First-principles data

With HSE06 on r²SCAN geometries, we obtain for an O atom (neighbours Ga at 1.80 Å (which has 3 O), Zn at 1.89 Å (4 O), Zn at 1.96 Å (4 O); 2.88 Å from the defect) at an O vacancy holding one H (charge 0; as H on metal; the missing O was bonded to 1 Ga and 3 Zn; nearest metals Ga at 1.6 Å, Zn at 1.8 Å, Zn at 2.2 Å, Zn at 3.7 Å and Zn at 3.8 Å) in low-density a-InGaZnO$_4$ (ρ = 4.75 g/cm³) (remark: not checked against measurements; a learned potential made the glass; this form is never the stable one in HSE06) a ¹⁷O isotropic hyperfine coupling constant of -64.0 MHz, a principal ¹⁷O hyperfine coupling constant of smallest magnitude of -47.9 MHz, a ¹⁷O HFC tensor principal value of intermediate magnitude of -48.7 MHz and a ¹⁷O HFC tensor principal value of greatest magnitude of -95.5 MHz.